Calculated properties

Compound, Space group, measured, Theory, Superconducting Tc within the isotropic approximation to Eliashberg theory [K]
lithium aluminum boride Li2AlB2, "R-3m, #166", -, isotropic Eliashberg theory in r²SCAN, 10.6
Ti2Cu2SiP, "Pmc2_1, #26", -, isotropic Eliashberg theory in PBEsol, 0.0
BaCa2Au4 intermetallic, "Immm, #71", -, isotropic Eliashberg theory in PBEsol, 0.0
BaAuSi, P213, -, isotropic Eliashberg theory in PBEsol, 0.0
Ac2Cu intermetallic, "P-3m1, #164", -, isotropic Eliashberg theory in PBEsol, 3.3
platinum lead phosphide Pt3PbP, "P4mm, #99", -, isotropic Eliashberg theory in PBEsol, 5.7
palladium hydride PdH, "P6_3mc, #186", "PdH (NaCl type, Fm-3m): superconducting temperature = 9 K", isotropic Eliashberg theory in PBEsol, 4.1
Sr2Ge2Bi, "Cmmm, #65", -, isotropic Eliashberg theory in PBEsol, 1.5
Nb5W intermetallic, "P-3m1, #164", -, isotropic Eliashberg theory in PBEsol, 7.3
SrTc2P2, I4/mmm, -, isotropic Eliashberg theory in PBEsol, 3.0
SrHg intermetallic, "Pm-3m, #221", -, isotropic Eliashberg theory in PBEsol, 0.0
HfBeB, I41md, -, isotropic Eliashberg theory in PBEsol, 1.1
Zr4BSe3, "R3m, #160", -, isotropic Eliashberg theory in PBEsol, 0.2
rhenium beryllium silicide Re2BeSi, "P4mm, #99", -, isotropic Eliashberg theory in PBEsol, 0.0
yttrium rhodium hydride YRhH3, "Pm-3m, #221", -, isotropic Eliashberg theory in PBEsol, 1.9
potassium rhodium antimonide KRh6Sb4, "P-6m2, #187", -, isotropic Eliashberg theory in PBEsol, 0.0